First-principles data

the CdC6O4Cl2·3H2O (011) surface (space group C2/c, no. 15) (terminated by O (out of OH) over H (out of OH) and Cl, from the bulk band edges) was studied in DFT-HSE06, where its ionization potential equals 7.02 eV.
Within DFT-r2SCAN, the AgAsSeO6 (10-10) surface (space group P312, no. 149) (terminated by AgO2 over As, from the bulk band edges) is found to have an ionization potential of 7.51 eV.
Within DFT-HSE06, the CsCu2Br3 (131) surface (space group Cmcm, no. 63) (terminated by Cu over Br, from the bulk band edges) is found to have an ionization potential of 5.65 eV.
the SrBiSe2F (001) surface (space group P4/nmm, no. 129) (terminated by Se over Bi, from the bulk band edges) was studied in r²SCAN+rVV10, where its ionization potential equals 5.62 eV.
the C22H18CuLu2N2O18 (01-2) surface (space group P-1, no. 2) (terminated by 2 H over H (out of HO), a half-occupied layer of C, O (out of HO), O and C3H, from the bulk band edges) was studied in DFT-HSE06, where its ionization potential equals 6.85 eV.
Within DFT-r2SCAN, the Sr3V2H2O5 (101) surface (space group Immm, no. 71) (terminated by Sr over O, from the bulk band edges) is found to have an ionization potential of 2.50 eV.
Within r²SCAN+rVV10, the (112) surface of Ba5Sb3F (space group I4/mcm) (ending in half a plane of Ba2F2 over Ba, from the bulk band edges) is found to have an ionization potential of 2.33 eV.
the alpha-praseodymium metaborate (10-1) surface (terminated by 2 O over B, from the bulk band edges) was studied in DFT-HSE06 (remark: 4f levels left out), where its ionization potential equals 7.81 eV.
Within DFT-HSE06, the Cu2InAlS4 (100) surface (space group I-42m, no. 121) (terminated by 2 S over Cu2InAl, from the bulk band edges) is found to have an ionization potential of 5.21 eV.
the orthorhombic zinc germanium dinitride (110) surface (terminated by ZnN over Zn, from the bulk band edges) was studied in DFT-r2SCAN, where its ionization potential equals 6.60 eV.
Within DFT-HSE06, the Ba2TiS4 (010) surface (space group Pnma, no. 62) (terminated by S over Ba2TiS2, from the bulk band edges) is found to have an ionization potential of 6.26 eV.
Within r²SCAN+U, the NiTi2O5 (001) surface (space group Cmcm, no. 63) (terminated by O over TiO, from the bulk band edges) is found to have an ionization potential of 6.36 eV.